First-principles data

At the SevenNet-l3i5 (machine-learned potential) level, monoclinic Na4Ta3NbSe6Te2 in No. 8 shows a ΔE_f of -0.84 eV atom⁻¹.
According to r²SCAN, tetragonal ZrCrB in No. 129 has a ΔE_f of -0.40 eV atom⁻¹.
At the vdW-DF3-opt1 level, monoclinic Ge2C3 in No. 8 (remark: doubtful: it includes the strain energy of another functional's geometry) shows a ΔE_f of 0.62 eV atom⁻¹.
At the PET-OMat-S (machine-learned potential) level, triclinic Co5Ni7B4 in No. 1 (remark: doubtful: the cells may differ in a second way, such as a distortion that only some of them made, so their differences needn't come from the stated change) shows a ΔE_f of -0.17 eV atom⁻¹.
At the HSE level, Pb2ClF5 in I4mm shows a ΔE_f of -1.95 eV atom⁻¹.
At the r²SCAN+rVV10 level, orthorhombic YSc2GaO in No. 63 shows a ΔE_f of -1.63 eV atom⁻¹.
According to rVV10, a two-dimensional crystal of monoclinic HfZrS2Se2 in No. 8 (layer count 1) has a ΔE_f of -1.40 eV atom⁻¹.
According to SevenNet-0 (machine-learned potential), orthorhombic Cu2SiO3 in No. 36 has a ΔE_f of -1.49 eV atom⁻¹.